* GaAs (110) (F$\bar{4}$3m)/KDyS$_{2}$ (10$\bar{1}$4) (R$\bar{3}$m): r²SCAN+rVV10 with HSE06 band edges (remark: 4f levels left out) valence band offset ΔE$_{v}$ (positive if lower in the substrate) 1.51 eV, conduction band offset ΔE$_{c}$ (positive if lower in the substrate) -0.34 eV
* GeS (001) (Pnma)/Rb$_{2}$Te (110) (Fm$\bar{3}$m): r²SCAN+rVV10 with HSE06 band edges valence band offset ΔE$_{v}$ (positive if lower in the substrate) 0.02 eV, conduction band offset ΔE$_{c}$ (positive if lower in the substrate) -0.81 eV